First-principles data

HSE06 gives Y2ZrO3 (yttrium zirconium oxide) (#139) a bulk modulus of 164 GPa.

PET-OMat-S+D3(BJ) (machine-learned potential) gives Zn2CdSe2Te (#156) a bulk modulus of 50 GPa.

HSE06+D3(BJ) predicts that Bi2S2Se (R-3m) has a bulk modulus of 43 GPa.

PBEsol predicts that Fe2CuAl3 intermetallic (#123) has a bulk modulus of 170 GPa.

SevenNet-l3i5 (machine-learned potential) gives Nb8TaW3 intermetallic (#12) a bulk modulus of 202 GPa.

PET-OMat-S (machine-learned potential) gives LuAu4In intermetallic (#65) a bulk modulus of 104 GPa.

PET-OMat-S (machine-learned potential) predicts that Sc2IrNi3 (R-3m) has a bulk modulus of 156 GPa.

PET-MAD-S 1.6 (machine-learned potential) predicts that MgIn2Te4 (magnesium indium telluride) (#111) has a bulk modulus of 27 GPa.

PBEsol predicts that ZrMoZn6 (P4/mmm) has a bulk modulus of 118 GPa.

PET-OMAD-S (machine-learned potential) gives YInSe2 (yttrium indium selenide) (#160) a bulk modulus of 39 GPa.

PBEsol predicts that SnGe4SiN8 (#160) has a bulk modulus of 231 GPa.

In experiments on Th3P4 (I-43d), the bulk modulus is 126 GPa. PBEsol predicts that Th3P4 (thorium phosphide) (#166) has a bulk modulus of 77 GPa.